crystal & theory & remark & result \\
\hline
amorphous Zr35Hf34Y31 oxynitride with 49% N & r²SCAN with HSE06's shift & a learned potential made the glass & calculated Tauc bandgap E$_g$ 3.31 eV; n(633 nm) 2.452 \\
amorphous Si60H40 at 1.896 g/cm³ & r²SCAN with HSE06's shift & a learned potential made the glass; this method failed a lab check: refractive index & n(633 nm) 3.186 \\
amorphous lanthanum zirconium hafnium oxide (La$_{0.5}$Zr$_{0.4}$Hf$_{0.1}$O$_{1.75}$) & DFT (r2SCAN) & a learned potential made the glass & static relative permittivity ε$_r$ 23.7 \\
amorphous SiCaON (32.2 at.% Si, 4.4 at.% Ca, 52.6 at.% O and 10.8 at.% N) & r²SCAN+rVV10 & a learned potential made the glass & volumetric mass density 2.555 g cm⁻³; Young's modulus E 93.6 GPa; mean cation coordination number 4.22; mean nearest-neighbour bond distance 1.781 Å; energy of formation ΔE$_f$ -2.64 eV per atom \\
amorphous indium hafnium zinc oxide (In$_{0.56}$Hf$_{0.28}$Zn$_{0.16}$O$_{1.56}$) & DFT (r2SCAN) & a learned potential made the glass & static relative permittivity ε$_r$ 18.4 \\
amorphous silicon potassium oxide (Si$_{0.73}$K$_{0.27}$O$_{1.595}$) & r²SCAN+rVV10 & a learned potential made the glass & volumetric mass density 2.312 g cm⁻³; Young's modulus E 44.7 GPa; mean cation coordination number 4.73; mean nearest-neighbour bond distance 2.099 Å; energy of formation ΔE$_f$ -2.86 eV per atom \\
amorphous tantalum hafnium oxide (Ta$_{0.52}$Hf$_{0.48}$O$_{2.26}$) & DFT (r2SCAN) & a learned potential made the glass & static relative permittivity ε$_r$ 19.5 \\
amorphous Te-As-Ge-Sb-Se (27 at.% As, 18 at.% Ge, 11 at.% Sb and 7.9 at.% Se, balance Te) & r²SCAN+D3 & a learned potential made the glass & per-atom formation energy 0.0366 eV per atom \\